{"compound": "FeB-type HfSi", "system": "(001) facet, thickness t = 10.4 Å", "method": "WC", "electron work function [eV]": 4.21}